Computed values

Crystal; System; Method; Remark; Site-averaged Ta polar displacement δa [Å]; Mean polar displacement Δ_Ta along b [Å]; Average c-axis polar displacement of tantalum atoms [Å]
perovskite-phase KTaO₃; (001) thin film at a biaxial misfit strain of +2%, Amm2 symmetry, a ≤ b in pseudocubic notation; r2SCAN+rVV10; not checked against measurements; 0.101; 0.101; 0.000